Calculated properties

gaseous Pb(NMe2) | PBE0-D3(BJ) | total dipole moment: 0.09 D | E$_{HOMO}$: -4.31 eV | computed frontier orbital energy gap: 2.23 eV | E$_{ZPE}$: 212.0 kJ mol⁻¹ | standard molar entropy at 298 K: 334 J/(mol K) | harmonic frequency of the mode with the highest IR intensity: 2966 cm^-1
a-HfO$_{2}$ (6.7 OH/nm²), reaction O-H* + Hf(NMe2)4 → O-Hf(NMe2)3* + HNMe2 (Hf(NMe2)4 = tetrakis(dimethylamido)hafnium) at a full inhibitor layer of methanesulfonic acid (bound by MeSO3H + OH* → CH3SO3* + H2O; 4.2 per nm²), surface cell area 1.19 nm², p = 10 Pa | transition-state theory on ωB97M-V//r2SCAN+rVV10 (remark: not checked against measurements; a surface atom is drawn up, over an unknown barrier; from a constrained structure, not a true saddle; one patch of a glass that a learned potential made; other bonds change too; the top may be a constrained point on the way into the layer; with estimated vibrations) | log10 of the net rate per site in s⁻¹ at 150 °C, ignoring competing reactions: -14.6 | log10 of the net rate per site in s⁻¹ at 250 °C, ignoring competing reactions: -13.3 | log10 of the net rate per site in s⁻¹ at 350 °C, ignoring competing reactions: -12.4
non-crystalline In–Ga–Zn oxide with [In]:[Ga]:[Zn] = 1:4:1, In atom (bonded to 5 O; to 6 O without the defect; 2.88 Å from the defect) at interstitial H (charge -1; as H on metal; nearest metals In at 1.9 Å, In at 2.0 Å, Zn at 2.8 Å, In at 2.9 Å and Ga at 3.2 Å) | HSE06 on r2SCAN geometries (remark: such values missed their lab check, which had only other elements; a learned potential made the glass; usually not the lowest form at this charge) | C_Q (e²qQ/h) of ¹¹⁵In: -203 MHz
4H-polytype SiC, (0001) surface with bilayer steps, remaining dangling bonds terminated by H, reaction SiH3* + H* → SiH2* + H2(g) (elimination from an adsorbed fragment; the group's H leaves with the other site's H, and its Si atom bonds to that site) at two neighbouring atoms of a step's edge (C-SiH3 and C-H), A = 2.62 nm² per surface cell | HSE06-D3(BJ)//r2SCAN+rVV10 (remark: not checked against measurements) | E$_{act}$, measured from the start of the reaction coordinate: 3.51 eV | activation energy of the reverse reaction starting from the adsorbed products: 1.06 eV
CO adsorbed on N-terminated ε-TaN(10-11) | rev-vdW-DF2 (remark: this method missed its lab check) | ΔE$_{ads}$ (negative for stable adsorption): -1.96 eV | formation energy relative to CH$_{4}$(g), H$_{2}$O(g) and H$_{2}$(g): 0.79 eV
rutile-structured TiO$_{2}$ with 1 magnesium substituted for titanium and 1 missing oxygen atom per 8 formula units, most stable configuration found, (110)-oriented film pseudomorphic on RuO$_{2}$, P1 symmetry | r2SCAN+rVV10 (remark: not checked against measurements; for one orientation of the dopants) | strain energy with respect to the stress-free structure: 59.5 meV per formula unit | mean in-plane stress (positive for tension): 1.0 GPa | film in-plane strain set through the basal cell parameter (positive in tension): -2.88 % | in-plane misfit strain from the c lattice constant (tensile positive): 4.16 %
Ru(0001) (clean surface), reaction Ru(C6H6)(chd) → Ru(chd)* + C6H6* (Ru(C6H6)(chd) = (benzene)(1,3-cyclohexadiene)ruthenium) at a full inhibitor layer of aniline (bound by aniline → C6H6N* + ½ H2; 1.9 per nm²), surface cell area 1.57 nm², p = 10 Pa | transition-state theory on r2SCAN+rVV10 (remark: not checked against measurements; from a constrained structure, not a true saddle; the inhibitors move aside, over an unknown barrier; the top may be a constrained point on the way into the layer; with estimated vibrations) | log₁₀ of the Arrhenius prefactor for the surface reaction starting from the adsorbed state, in s⁻¹, at 250 °C: 12.9 | common logarithm of the forward reaction rate coefficient (per second, from the adsorbed state) at 250 °C: 1.7
the aqueous cleavage of the Si-O bond of Si(OSiH3)2(OH)-OSiH3 (a cluster model of SiO2) by NH2O⁻, 3 further explicit waters, etchant at 1 mol/L, associative path | LC-ωPBE-D3(BJ)/SMD//B3LYP-D4 (remark: this method missed its lab check; B3LYP-D4 and ωB97M-V disagree, so the saddle may be misplaced; a lower path may exist) | maximum Gibbs energy rise from the reactants or any minimum to a later transition state at 25 °C: 67.6 kJ mol⁻¹ | log10 k (Eyring, per bond, k in s⁻¹, 25 °C, 1 M etchant): 0.9
HBr adsorbed on bare Ti-terminated TiN(111), coverage 1.08 per nm², reacted: split into Br (on Ti) and H (on Ti), 1 Br-H bond opened | r2SCAN+rVV10 (remark: this method missed its lab check; the slab's magnetism is unchecked; the slab's magnetism is probably much exaggerated; other products may be lower) | reactive chemisorption energy, gas-phase reference (negative = exothermic): -4.60 eV
non-crystalline In–Ga–Zn oxide with [In]:[Ga]:[Zn] = 3:1:2, In atom (bonded to 6 O at 2.12 to 2.27 Å), quenched sample no. 7, free of defects | LAK on r2SCAN geometries (remark: such values missed their lab check, which had only other elements; a learned potential made the glass; the sign means little, as η is near 1) | C_Q (e²qQ/h) of ¹¹⁵In: -120 MHz
the gas-phase dissociative electron attachment e⁻ + SiH(OMe)3 → Si(OMe)3⁻ + H | PBE0-D3(BJ)//ωB97X-D3(BJ) (remark: not checked against measurements) | thermochemical reaction threshold ΔE(0 K): 2.61 eV
atomic Cl adsorbed on Si(100)-(2×1), with one OH and one H on each dimer, and every OH on the same side of the row, coverage 0.85 per nm² | RPBE-D3//r2SCAN+rVV10 (remark: not checked against measurements; a bond of the surface opens) | binding energy to the surface (negative if bound): -2.04 eV | adsorption energy per half Cl$_{2}$ molecule consumed, free Cl$_{2}$ as reference: -0.74 eV
one P atom filling a single Al vacancy 2.1 Å beneath the Al/Co-terminated (110) facet of CoAl | rev-vdW-DF2 (remark: this method missed its lab check on pure metals) | P-on-Al defect formation energy E$_{f}$ (chemical potentials: gas-phase PH$_{3}$ − 3/2 H$_{2}$ for P, elemental solid for Al): -0.37 eV | seg. energy (ref. like site at depth 4.1 Å, negative favors this site): -0.53 eV
Mo(110) (clean surface), bis(tert-butylimido)bis(dimethylamido)molybdenum adsorbed on a full inhibitor layer of trimethoxy(propyl)silane (bound by Si(nPr)(OMe)3 → SiC5H13O2* + CH2O* + ½ H2; 2.0 per nm²), less one molecule per cell,, surface cell area 1.54 nm², p = 10 Pa | transition-state theory on optB88-vdW//r2SCAN+rVV10 (remark: not checked against measurements; it binds more strongly between the inhibitors; rates may be too high at low temperature; with estimated vibrations) | log10(θ) at adsorption-desorption equilibrium for the intact molecule, 250 °C, reactions ignored: -2.8
amorphous hydrogenated silicon carbonitride (a-SiCN:H) containing 39 at.% hydrogen (Si$_{36}$N$_{22}$C$_{28}$H$_{54}$ model), reaction Si-C + CH3OH → Si-OCH3 + H-C of one molecule with one Si-C bond, a single typical 1.87 Å bond between the attacked Si (bound to 1 N, 3 C) and the leaving C (bound to 2 H, 2 Si, angles to the bond 105°, 113°, 117°) | rev-vdW-DF2 on r2SCAN+rVV10 geometries (remark: the same calculation in r2SCAN+rVV10 missed its lab check on reaction energies; the glass is a bond-switching model) | E(product) − E(empty glass) − E(free molecule): 0.34 eV
HfO$_{2}$:Ba (Pca2₁, 3.12% cation-site substitution, 1.56% of O sites vacant for charge balance), (111)-oriented film at +1% epitaxial strain, biaxial, one Hf$_{31}$BaO$_{63}$ special quasirandom structure, uniform switching in which polar layers become spacers and vice versa | r2SCAN+rVV10 (remark: this method missed its lab check; real films switch at far lower fields) | forward intrinsic coercive field (maximum-slope estimate from the switching path): 14.6 MV/cm | intrinsic coercive field for backward switching, from the steepest slope of the energy path: 12.6 MV/cm
ligand-exchange pathway from TiCl$_{4}$ + AlH$_{3}$ to TiHCl$_{3}$ + AlH$_{2}$Cl in the gas phase | r2SCAN-D4//ωB97X-D3(BJ) (remark: not checked against measurements) | 298 K reaction enthalpy: 19.5 kJ mol⁻¹
gas-phase silylation reaction SiCl$_{4}$ + SiHCl$_{3}$ → Si$_{2}$Cl$_{6}$ + HCl | transition-state theory with Eckart tunneling on r2SCAN-D4//ωB97X-D3(BJ) (remark: not checked against measurements) | log₁₀ of the rate coefficient in cm³ molecule⁻¹ s⁻¹ at 100 °C in the high-pressure limit: -52.0 | log₁₀ of the rate coefficient in cm³ molecule⁻¹ s⁻¹ at 200 °C in the high-pressure limit: -44.1 | log₁₀ of the rate coefficient in cm³ molecule⁻¹ s⁻¹ at 300 °C in the high-pressure limit: -38.9 | log₁₀ of the rate coefficient in cm³ molecule⁻¹ s⁻¹ at 400 °C in the high-pressure limit: -35.2
zinc-blende AlAs (F-43m), Al on As's site, charge -2, atom: As with 4 Al at 2.42 to 2.49 Å, 4.1 Å from the defect | PBEsol ΔSCF on r2SCAN geometries (remark: such values missed their lab check) | ΔBE(As 3d) vs. defect-free bulk: -0.67 eV
β-Si$_{3}$N$_{4}$(0001) with NH$_{2}$ and NH coverages of 6.0 and 6.0 nm⁻², etch step (*N)2(*NH)Si(OCH3) + HF(g) → (*N)2(*NH)SiF + CH3OH(g) (HF replacing OCH3), simulation cell of 1.50 nm² | transition-state theory on RPBE//r2SCAN+rVV10 (remark: r2SCAN+rVV10 missed its lab check on barriers) | base-10 logarithm of the reaction rate in s⁻¹ per unoccupied site, starting from the gaseous reactant at 1 Torr and 25 °C: -24.2 | base-10 logarithm of the reaction rate in s⁻¹ per unoccupied site, starting from the gaseous reactant at 1 Torr and 250 °C: -12.8 | base-10 logarithm of the reaction rate in s⁻¹ per unoccupied site, starting from the gaseous reactant at 1 Torr and 600 °C: -6.7 | log base 10 of the per-second reaction rate constant of the adsorbed species at 25 °C: -19.0 | log base 10 of the per-second reaction rate constant of the adsorbed species at 250 °C: -5.5 | log base 10 of the per-second reaction rate constant of the adsorbed species at 600 °C: 1.7
Si-O bond breaking by HF$_{2}$⁻ (aqueous, SiO_xN_y cluster model Si(NH$_{2}$)$_{3}$-OSiH$_{3}$), 3 additional explicit water molecules, 1 M etchant, associative mechanism | ωB97M-V/SMD//B3LYP-D4 (remark: this method missed its lab check) | electronic energy of the product complex relative to the isolated reactants: -90.9 kJ mol⁻¹
native oxide of molybdenum, modeled as amorphous MoO$_{3}$ with 4.1 OH per nm², MoO2Cl2 adsorbed on a full inhibitor layer of butanethiol (bound by BuSH + OH* → C4H9S* + H2O; 4.1 per nm²), A = 1.46 nm² per cell | rev-vdW-DF2//r2SCAN+rVV10 (remark: not checked against measurements; one patch of a glass that a learned potential made) | molecular ΔE$_{ads}$ (negative for binding): -0.51 eV
CuAu-I ordered In$_{0.5}$Ga$_{0.5}$As, gallium-on-arsenic antisite (GaAs), ordered alloy, ground-state structure in each charge state | HSE06 (remark: not checked against measurements) | lowest principal value of the force dipole tensor at defect charge q = 0 (positive when it dilates the crystal): -9.8 eV | middle principal value of the elastic dipole tensor P$_{ij}$ at q = 0 (positive = expands the crystal): 5.5 eV | largest principal value of the elastic dipole tensor in charge state 0 (positive for lattice expansion): 6.8 eV
Ta(NtBu)(NEt2)3 adsorbed on bare W(110), molecular adsorbate, areal density 0.67 nm⁻² | rev-vdW-DF2 (remark: the same calculation in r2SCAN+rVV10 missed its lab check) | binding energy to the surface (negative if bound): -2.61 eV
nitrogen incorporated in place of oxygen in an amorphous oxide of In, Ga and Zn in the atomic ratio 2:3:1, O site, d(O–Ga) = 1.85, 2.02 Å and d(O–In) = 2.09 Å in the pristine structure, E$_{F}$ = E$_{CBM}$, chemical potentials from ½N$_{2}$ and ½O$_{2}$ | HSE06 (relaxed in HSE06) (remark: a learned potential made the glass; not checked against measurements, and a related check on crystals missed; one site in one model; includes a lasting rearrangement of the glass) | E$_{form}$, charge state -1: 3.81 eV
gas-phase dissociative ionization e⁻ + CoCp(CO) → CoCp + CO⁺ + 2 e⁻ | ωB97M-V//ωB97X-D3(BJ) (remark: not checked against measurements) | thermochemical reaction threshold ΔE(0 K): 15.96 eV
alpha-Al$_{2}$O$_{3}$, iridium in an interstitial position (Ir$_{i}$), spin-polarized, total moment 0 μB at charge state +3 and 1 μB at charge state +2, not the lowest-energy structure but a metastable one at charge state +3 | r2SCAN (remark: the same atoms are lower as another defect; the carrier changes its orbital on the way; such barriers missed their lab check, and real ones can be far lower) | non-radiative electron-capture barrier by Marcus theory, starting from charge state +3: 0.51 eV | classical hole capture barrier at charge +2 from the configuration coordinate diagram: 0.35 eV | Marcus hole-capture barrier, q = +2: 0.28 eV
gas-phase reaction SiF2I2 → SiF2I + I | a collision-limit estimate on ωB97M(2)//PBE0-D3(BJ) with Lindemann falloff (remark: not checked against measurements) | log10 of the upper limit to the rate constant in s⁻¹ at 300 °C in 100 Pa of N$_{2}$: -12.9
GaN (P63mc), As on Ga's site at the prismatic stacking fault on (11-20), with a shift of 1/2[1-101], charge 0 | r2SCAN (remark: not checked against measurements) | E$_{seg}$ at the site nearest the fault plane, negative for binding: -1.233 eV
interstitial O$_{2}$ in a-InGaZnO$_{4}$, adjacent to a void, where the 0 charge state is a spin-triplet O$_{2}$ molecule with one O coordinated to In at 2.62 Å and the other to no cation, E$_{F}$ at the conduction band edge, with respect to gaseous O$_{2}$ | HSE06 (relaxed in HSE06) (remark: a learned potential made the glass; not checked against measurements, and a related check on crystals missed; without dispersion; one site in one model) | E$_{form}$, charge state 0: 0.77 eV | E$_{form}$, charge state -1: 0.10 eV
dried non-crystalline SiO$_{2}$ with strained, surface-exposed Si and free OH at an areal density of 1.4 nm⁻², reacted butanal (inserted into a surface Si-O bond), 0.69 nm⁻² coverage | r2SCAN on r2SCAN+rVV10 geometries (remark: one small patch, and a learned potential made the glass; the surface is metastable, as it has a lower form; other products may be lower) | change in vacuum level on adsorption (after minus before): -0.27 eV
wurtzite ZnO with Na on 25% of the cation sites and Ga on 25% of the cation sites, stress-free, one quasi-random Zn24Na12Ga12O48 cell | r2SCAN+rVV10 | cell volume normalized per cation site: 24.64 Å³ | ratio of lattice constants c/a: 1.586 | mean wurtzite internal parameter u: 0.3831